Ga$_{5}$Sb$_{4}$P (I$\bar{4}$), temperature: 300 / Boltzmann equation in r²SCAN / mean lattice thermal conductivity at 300 K by the Boltzmann equation in r2SCAN: 18.74 W/(m K) / lattice thermal conductivity in its worst direction at 300 K by the Boltzmann equation in r2SCAN: 18.30 W/(m K) / ratio of the best direction's lattice thermal conductivity to the worst's at 300 K by the Boltzmann equation in r2SCAN: 1.04 / mean width of the phonons, as a share of their frequency, at 300 K by the Boltzmann equation in r2SCAN: 0.44 % / share of the lattice thermal conductivity that is tunnelling between modes at 300 K by the Boltzmann equation in r2SCAN: 0.33 %
CuGaTeS (Cc), temperature: 300 / Boltzmann equation in r²SCAN / mean lattice thermal conductivity at 300 K by the Boltzmann equation in r2SCAN: 8.19 W/(m K) / lattice thermal conductivity in its worst direction at 300 K by the Boltzmann equation in r2SCAN: 7.14 W/(m K) / ratio of the best direction's lattice thermal conductivity to the worst's at 300 K by the Boltzmann equation in r2SCAN: 1.28 / mean width of the phonons, as a share of their frequency, at 300 K by the Boltzmann equation in r2SCAN: 1.90 % / share of the lattice thermal conductivity that is tunnelling between modes at 300 K by the Boltzmann equation in r2SCAN: 0.95 %
LaGeSbO6 (P312), temperature: 300, grain: 20 / Boltzmann equation in r²SCAN / mean lattice thermal conductivity at 300 K by the Boltzmann equation in r2SCAN: 9.22 W/(m K) / lattice thermal conductivity in its worst direction at 300 K by the Boltzmann equation in r2SCAN: 7.52 W/(m K) / ratio of the best direction's lattice thermal conductivity to the worst's at 300 K by the Boltzmann equation in r2SCAN: 1.34 / mean width of the phonons, as a share of their frequency, at 300 K by the Boltzmann equation in r2SCAN: 1.15 % / share of the lattice thermal conductivity that is tunnelling between modes at 300 K by the Boltzmann equation in r2SCAN: 2.47 % / mean lattice thermal conductivity in r2SCAN at 300 K in grains of 20 nm: 4 W/(m K)
LaYO$_{2}$Te (I4mm), temperature: 300, grain: 20 / Boltzmann equation in r²SCAN / mean lattice thermal conductivity at 300 K by the Boltzmann equation in r2SCAN: 5.22 W/(m K) / lattice thermal conductivity in its worst direction at 300 K by the Boltzmann equation in r2SCAN: 2.45 W/(m K) / ratio of the best direction's lattice thermal conductivity to the worst's at 300 K by the Boltzmann equation in r2SCAN: 2.69 / mean width of the phonons, as a share of their frequency, at 300 K by the Boltzmann equation in r2SCAN: 1.89 % / share of the lattice thermal conductivity that is tunnelling between modes at 300 K by the Boltzmann equation in r2SCAN: 2.44 % / mean lattice thermal conductivity in r2SCAN at 300 K in grains of 20 nm: 3.1 W/(m K)